Computed values

Formula & System & Functional & Remark & Result \\
\hline
cleavage of adsorbed IrO(hfac) into surface-bound IrO and hexafluoroacetylacetonate fragments on Ir(100) & hfac: hexafluoroacetylacetonate & optB88-vdW//rev-vdW-DF2 & the same calculation in rev-vdW-DF2 missed its lab check; the saddle is mainly another motion than the bond's breaking & energy barrier for the surface reaction from the adsorbed initial state 0.43 eV \\
the reaction HCOOH* → HCOO* + H* on Ru(0001) precovered with 1.9 (MeCp) per nm² & 1.59 nm² cell & r2SCAN+rVV10//rev-vdW-DF2 & the same calculation in rev-vdW-DF2 missed its lab check on clean surfaces' barriers & energy barrier for the surface reaction from the adsorbed initial state 0.27 eV; reverse reaction barrier with respect to separately adsorbed products 1.84 eV \\
CH3OH* → CH2OH* + H* on Mo(321) precovered with 6.3 Br/nm² & cell cross-section 1.11 nm^2 & RPBE//rev-vdW-DF2 & the layer rearranges into a higher form than its reference, and a lower one may exist & energy barrier for the surface reaction from the adsorbed initial state 1.13 eV; reverse reaction barrier with respect to separately adsorbed products 0.81 eV; coverage-induced shift of the transition-state energy from its clean-surface value, both relative to the gas phase 0.81 eV \\
SiF2CH3* → CH3* + SiF2* on Co/Si-terminated CoSi2(110) & - & rev-vdW-DF2 & this method missed its lab check & energy barrier for the surface reaction from the adsorbed initial state 0.80 eV \\
the reaction CH3C(O)CHCCCH* → CH2C(O)CHCCCH* + H* on Rh(100) & - & optB88-vdW//rev-vdW-DF2 & the same calculation in rev-vdW-DF2 missed its lab check & energy barrier for the surface reaction from the adsorbed initial state 0.50 eV \\
SiH4* → SiH3* + H* on F-precovered, Si-terminated tetragonal MoSi2(112) (16.9 F/nm²) & cell cross-section 1.24 nm^2 & optB88-vdW//rev-vdW-DF2 & the same calculation in rev-vdW-DF2 missed its lab check on clean surfaces' barriers; the surface itself rearranges; the layer has a lower arrangement that the search missed; the layer rearranges into a higher form than its reference, and a lower one may exist; may include a further rebuilding of the surface & energy barrier for the surface reaction from the adsorbed initial state 1.73 eV \\
surface decomposition of HN(CH3)2* to N(CH3)2* + H* on the Al termination of NiAl(100) & - & RPBE//rev-vdW-DF2 & - & energy barrier for the surface reaction from the adsorbed initial state 0.85 eV; ETS − E(gas-phase reactant) 0.14 eV \\
WO2Cl2* → WO2Cl* + Cl* on O-precovered, Si-terminated tetragonal WSi2(112) (12.9 O/nm²) & cell cross-section 1.24 nm^2 & r2SCAN+rVV10//rev-vdW-DF2 & the same calculation in rev-vdW-DF2 missed its lab check on clean surfaces' barriers; the surface itself rearranges; an adsorbed state may be short-lived; it may split as it lands; may include a further rebuilding of the surface & energy barrier for the surface reaction from the adsorbed initial state 1.09 eV \\
the reaction Ni(CO)4* → Ni(CO)3* + CO* on Ni/Si-terminated NiSi(111) precovered with 3.5 CH3 per nm² & 1.16 nm² cell & rev-vdW-DF2 & this method missed its lab check on clean surfaces' barriers; the layer rearranges into a higher form than its reference, and a lower one may exist & energy barrier for the surface reaction from the adsorbed initial state 0.42 eV; ETS − E(gas-phase reactant) 0.06 eV \\